First-principles data

HfNbBN in R3m by r2SCAN meta-GGA => resistivity at 300 K 31 μΩ cm
CoFeSc3Mg in I4/mmm by optB88-vdW => density of states within about 0.4 eV of the Fermi level 0.666 states/eV per atom
Ge5SiN8 in F-43m by PET-OMat-S (machine-learned potential) => bulk modulus 220 GPa
GaPt2Hf in P6_3/mmc by WC => density of states within about 0.2 eV of the Fermi level 0.426 states/eV per atom
TaAgCs2Se4 in Fddd, +1% axial strain in the [010] direction by DFT (PBEsol) => energy relative to the unstrained cell 0.167 meV/atom, uniaxial stress, positive in tension 0.157 GPa
CsAcTeSe in R3m, -1% uniaxial strain along [11-20] by DFT (PBEsol) => energy relative to the unstrained cell 0.474 meV/atom, uniaxial stress, positive in tension -0.372 GPa
ZnCN2 in R-3m by DFT (PBEsol) => static permittivity 16
K2Ga2S3Te in P3m1, at 1 GPa by r2SCAN+D3(BJ) => lowest optical phonon at the zone centre (negative if imaginary) -599.2 cm⁻¹
HgPbSn2Te4 in P2/m by r2SCAN meta-GGA => density of states within about 0.2 eV of the Fermi level 0.308 states/eV per atom
NbCrBa2O6 in Fm-3m by HISS (remark: not the ground state) => volume 13 Å³ per atom
SnMgTeO6 in P312 by DFT (PBEsol) => lowest optical phonon at the zone centre (negative if imaginary) 106.6 cm⁻¹, mean electronic relative permittivity 3.878, long-wavelength refractive index (mean over directions) 1.969, birefringence (extraordinary less ordinary index) -0.198
LaMg4Ge3 in P4/mmm by r2SCAN meta-GGA => elastic constant C33 101.4 GPa, elastic constant C44 26.29 GPa, Poisson's ratio (Hill average) 0.263, longitudinal speed of sound in a polycrystal 4.997 km/s, transverse speed of sound in a polycrystal 2.834 km/s, elastic Debye temperature 335.4 K
Al3Co4Ge in P4/mmm by DFT (PBEsol) => calculated band gap 0.0 eV
Nb4AsP3 in Cm by PET-OMat-S (machine-learned potential) => energy of formation -0.9 eV per atom
PdTiBa2O6 in Fm-3m by DFT (PBEsol) => shear modulus (Hill average) 98.71 GPa, Young's modulus (Hill average) 248.4 GPa, elastic constant C11 300.6 GPa, elastic constant C12 106.9 GPa, elastic constant C44 99.95 GPa
GaCu2BSe4 in I-4 by DFT-LDA => mean electron mass 0.11 electron masses